First-principles data

When orthorhombic Cd3 Tb1 (space group Cmcm, no. 63) is calculated with r²SCAN, the enthalpy of formation is -0.34 eV/atom.